Simulation summary

Q: What does ωB97M-V//ωB97X-D3(BJ) give for the formation of W(SiHClF)F5 from WF6 and SiHCl via gas-phase insertion (remark: this method missed its lab check on activation energies)?
A: The activation enthalpy at 298 K (from separated reactants, singlet path) is 26.8 kJ/mol.